Calculations on a 2D sheet of GeSe (ε_biax = -1% in plane) with DFT (LDA) (remark: doubtful) yield an ionization potential (IP) of 5.74 eV.
Calculations on W2GeSi3 in Amm2 (+3% biaxial strain in the (100) plane) with DFT (PBEsol) yield a density of states N(E) averaged over approximately EF ± 0.2 eV of 0.162 states/eV per atom, an E(ε) − E(0) of 37.83 meV/atom and a mean in-plane stress σ∥ (positive = tensile) of 14.05 GPa.
Calculations on WSe₃ (tungsten selenide) in P2₁/c, No. 14 with DFT (PBEsol) (remark: without LO-TO splitting) yield an ω_max(Γ) of 283 cm-1.
With PBE+D3(BJ), we obtain for MgBrI in P3m1, No. 156 (uniaxially strained by -0.8% along [112̄0]) a volume of 29.8 Å^3/atom.
With DFT (LDA), we obtain for CuAsH₄ in Cmmm, No. 65 a volume of 8.5 Å^3/atom.
Calculations on MgCdZn₂S₄ (magnesium cadmium zinc sulfide) in P3m1, No. 156 with DFT (PBE) yield an electron band mass of 0.18 m_0.
Calculations on CuAu-ordered Ga2PAs in P-4m2 (-1% biaxial strain in the (100) plane) with HSE06@PBE yield a computed smallest valence-to-conduction band gap at the same k-point of 1.657 eV. Experimentally, GaP0.5As0.5 (alloy, F-43m) has a smallest direct gap of 2.04 eV (polycrystal, 1e+17 carriers per cm³, 300 K, electroreflectance).
Calculations on ZrPt3Se5Te3 in P3m1 with PBE+D3(BJ) yield a volume of 22.8 Å^3/atom.
Calculations on Ga₂AlNAs₂ in P3m1, No. 156 with DFT (PBEsol) yield a density of 4.906 g/cm3, an average nearest-neighbor distance of 2.182 Å, a unit-cell edge length a of 3.746 Å, a lattice parameter c of 9.200 Å and an avg. NN distance at the N site (4 neighbors) of 2.134 Å.
Calculations on intermetallic CoCuAl₂ in P4/mmm, No. 123 with DFT (PBEsol) yield a unit-cell edge length a of 2.841 Å, a lattice parameter c of 5.975 Å, a density of 6.076 g/cm3 and an average nearest-neighbor distance of 2.477 Å.
With DFT (PBEsol), we obtain for TlTaO₃ (thallium tantalum oxide) in Pbcm, No. 57 a density of 8.138 g/cm3, an average nearest-neighbor distance of 1.976 Å, a unit-cell edge length a of 6.175 Å and an avg. NN distance at the Ta site (4 neighbors) of 1.861 Å.
With PET-OMat-S+D3(BJ) (machine-learned potential), we obtain for HfZr₂SiO₈ in C2/m, No. 12 (uniaxially strained by -2% along [100]) a volume of 11.3 Å^3/atom.
Calculations on VSnS₄ (vanadium tin sulfide) in C2/m, No. 12 with PBE+D3(BJ) yield a min. V–1NN distance of 2.363 Å and a longest V bond length in the first coordination shell of 2.400 Å.
Calculations on a 2D sheet of WSeTe with DFT (PBEsol) yield a mean in-plane stiffness (2D Young's modulus) of 111.7 N/m.
With DFT (PBEsol), we obtain for Pb₂TiTaO₆ (lead titanium tantalum oxide) in I4/m, No. 87 (lattice fixed to that of Ca₂TiTaO₆) a density of states N(E) averaged over approximately EF ± 0.2 eV of 0.259 states/eV per atom.
Calculations on TaC in Fm-3m (on the lattice of VC) with DFT (PBEsol) yield a c44 of 241.9 GPa, an isotropic Poisson ratio (VRH) of 0.290, a longitudinal acoustic velocity (polycrystalline average) of 8.475 km/s, a S-wave velocity of the polycrystalline material of 4.607 km/s and a Debye characteristic temperature from elastic data of 741.9 K. In experiments on unstrained TaC (NaCl type, Fm-3m), the Debye temperature is 616 K (calorimetric). In experiments on unstrained TaC (face centered cubic, Fm-3m), the Poisson's ratio is 0.24.
With DFT (PBE), we obtain for Ca5CdO6 in Cm (+1.5% uniaxial strain along [100], other dimensions held) (remark: doubtful) a hole effective mass mh* harmonically averaged over directions of 2.008 m_0.
Calculations on intermetallic ScFeRh in Imma, No. 74 (+3% biaxial strain parallel to (001), zero out-of-plane strain) with PET-OMat-S (machine-learned potential) yield an E(ε) − E(0) of 22.28 meV/atom and a mean in-plane stress σ∥ (positive = tensile) of 7.560 GPa.
With TPSS, we obtain for Pb₂ZrRuO₆ (lead zirconium ruthenium oxide) in I4mm, No. 107 (remark: doubtful: it includes the strain energy of another functional's geometry) a formation enthalpy of -1.79 eV atom⁻¹.
With DFT (PBE), we obtain for c-BP a computed E_gap of 1.25 eV. When it is measured, the band gap is 2.1 eV (zincblende, 300 K).
Calculations on MgZn₂O₃ (magnesium zinc oxide) in P3m1, No. 156 with DFT (PBEsol) yield a softest optical mode frequency at q = 0 (negative if unstable) of 82.95 cm-1.
Calculations on Fe5Co3 in C2/m with DFT (PBEsol) yield a magnetic moment per atom of 2.23 μB/atom.
Calculations on LiCr8O13 in R-3 with PBE+U yield a highest spin moment of any atom of 2.910 μ_B.
With DFT (PBEsol), we obtain for NaLaHf₂O₆ (sodium lanthanum hafnium oxide) in P4/mmm, No. 123 a softest optical mode frequency at q = 0 (negative if unstable) of -76.28 cm-1.